Calculated properties

| Formula | Space group | Theory | Remark | Formation energy from the elements [eV per atom] |
|---|---|---|---|---|
| rhombohedral Ga4Al3NP6 | R3m | GGA-PBEsol | - | -0.43 |
| HfTiInAl | P4mm | MS2 | - | -0.34 |
| CrSi2-type TaGe2 | - | rSCAN | - | -0.21 |
| tetragonal Ba3Ti2Se6 | I4/mmm | r²SCAN | doubtful | -1.86 |
| trigonal Pt2Zn2Si | P-3m1 | r²SCAN | - | -0.53 |
| monoclinic Mg2PdPtH8 | C2/m | r²SCAN | - | -0.21 |
| Sn2Ge3C | Cm | HSE | - | 0.38 |
| monoclinic Ta2WNbC2 | Pm | GGA-PBEsol | - | -0.51 |
| KRbCu2ZrTe4 | P2 | SevenNet-l3i5 (machine-learned potential) | - | -0.76 |
| trigonal TiTa2W3 | P-3m1 | rev-vdW-DF2 | doubtful: it includes the strain energy of another functional's geometry | -0.04 |
| B4AsP3 | Cm | GGA-PBEsol | - | -0.32 |
| cubic TiNi4Cu | F-43m | HSE | - | -0.13 |
| BaPdLi2 | R-3m | PET-MAD-S 1.6 (machine-learned potential) | - | -0.24 |
| orthorhombic CsPtH2 | Cmcm | r2SCAN+D3(BJ) | - | -0.35 |
| orthorhombic ordered Ba0.5Sr0.5CaSn | Pmn2_1 | SevenNet-l3i5+D3(BJ) (machine-learned potential) | - | -0.74 |
| orthorhombic CsKPdI4 | Pmmm | r2SCAN+rVV10 | doubtful: it includes the strain energy of another functional's geometry | -1.30 |